DFT results

formula; system; theory; remark; nearest-neighbor Co-Te distance (charge state +1) [Å]
alpha-Sb2Te3; Co_i; HSE06; this charge state isn't settled; 2.83